DFT results

formula & symmetry & functional & result \\
\hline
Li7AsSe2 & I4/mmm & r²SCAN+rVV10 & calculated direct band gap 2.48 eV \\
Rb2LiAlF6 & Fm-3m & DFT-PBE & calculated direct band gap 7.24 eV \\
Ca$_2$Bi$_4$O$_7$I$_2$ & No. 35 & r²SCAN+rVV10 & volume per atom 20.6 Å^3/atom \\
Cs$_2$GaSbBr$_6$ & No. 225 & r²SCAN+rVV10 & density 4.34 g/cc; E$_{hull}$ (compound itself excluded from the hull) 112 meV/atom; crystal binding energy relative to isolated atoms 2.89 eV per atom \\
EuAu$_2$Al$_2$ & No. 129 & DFT-r2SCAN & density 9.69 g/cc; crystal binding energy relative to isolated atoms 3.98 eV per atom; density of states at the Fermi level 0.64 per eV per atom \\
Fe$_4$CoIr$_3$ & No. 229 & DFT-r2SCAN & maximum magnetic moment on an individual atom 3.31 μ_B; net magnetization 1.96 T; spin polarization ratio at the Fermi energy (absolute value) 78 %; energetic preference for ferromagnetism over the lowest-lying alternative ordering 26 meV per magnetic atom \\
AlPO$_4$ & No. 82 & G0W0@r²SCAN, before the exciton & calculated fundamental gap from G0W0 without electron–hole interaction 9.77 eV \\
SrLu$_2$ZnO$_5$ & No. 71 & DFT-r2SCAN & density 8.31 g/cc; E$_{hull}$ (compound itself excluded from the hull) 101 meV/atom; crystal binding energy relative to isolated atoms 5.99 eV per atom \\
MgBeO$_2$ & No. 33 & DFT-HSE06 & volume per atom 9.0 Å^3/atom \\
Sr$_2$MnGaO$_5$ & No. 46 & r²SCAN+U & density 5.25 g/cc; E$_{hull}$ (compound itself excluded from the hull) -7 meV/atom \\
NaMnFeO$_3$ & No. 21 & r²SCAN+U & volume per atom 13.2 Å^3/atom \\
LiCoN & No. 62 & DFT-r2SCAN & density 4.82 g/cc; E$_{hull}$ (compound itself excluded from the hull) 146 meV/atom; crystal binding energy relative to isolated atoms 3.82 eV per atom; density of states at the Fermi level 0.03 per eV per atom \\